First-principles data

Task: estimate the DFT-r2SCAN result for orthorhombic GaMo2TaB4 (Pmmm).
Answer: shear modulus of elasticity 102.8 GPa and Young's modulus E 274 GPa

Task: estimate the r2SCAN+U result for rhombohedral TiPdO3 (R-3).
Answer: shear modulus of elasticity 67 GPa and Young's modulus E 180 GPa

Q: What does r2SCAN+U give for cubic CoMg6O8 (Fm-3m)?
A: The shear modulus of elasticity is 114 GPa and the Young's modulus E is 274 GPa.

Q: What does DFT-r2SCAN give for orthorhombic Mn2LiN3 (Cmc21)?
A: The shear modulus of elasticity is 40 GPa and the Young's modulus E is 106 GPa.

Q: What does DFT-r2SCAN give for orthorhombic TcMoP2 (Pmn21)?
A: The shear modulus of elasticity is 111 GPa and the Young's modulus E is 283 GPa.

Task: estimate the r2SCAN+U result for C-type FeP3O9.
Answer: shear modulus of elasticity 49 GPa and Young's modulus E 115 GPa

Task: estimate the DFT-r2SCAN result for rhombohedral CoSrF6 (R-3).
Answer: shear modulus of elasticity 32 GPa and Young's modulus E 79 GPa

Task: estimate the DFT-r2SCAN result for tetragonal ZnTc4W2Hf3 (P4/mmm).
Answer: shear modulus of elasticity 114 GPa and Young's modulus E 292 GPa

Q: What does DFT-r2SCAN give for tetragonal Ba3P2F4 (P4/mmm)?
A: The shear modulus of elasticity is 22 GPa and the Young's modulus E is 57 GPa.

Task: estimate the r2SCAN+rVV10 result for hexagonal BaLiAs (P-6m2).
Answer: shear modulus of elasticity 26 GPa and Young's modulus E 63 GPa

Q: What does r2SCAN+rVV10 give for monoclinic VSI (P21/m)?
A: The shear modulus of elasticity is 22 GPa and the Young's modulus E is 53 GPa.

Task: estimate the r2SCAN+rVV10 result for monoclinic HgNaKGe (P21/m).
Answer: shear modulus of elasticity 9 GPa and Young's modulus E 24 GPa

Q: What does DFT-r2SCAN give for hexagonal Pd3Fe2Ge3 (P63/mcm)?
A: The shear modulus of elasticity is 54 GPa and the Young's modulus E is 142 GPa.

Q: What does r2SCAN+U give for Y2FeMoO6 (R3)?
A: The shear modulus of elasticity is 65 GPa and the Young's modulus E is 173 GPa.

Q: What does DFT-r2SCAN give for LiNbO3-type ScFeO3?
A: The shear modulus of elasticity is 82 GPa and the Young's modulus E is 214 GPa.

Task: estimate the r2SCAN+U result for h-MnLuO3 (P63cm).
Answer: shear modulus of elasticity 80 GPa and Young's modulus E 209 GPa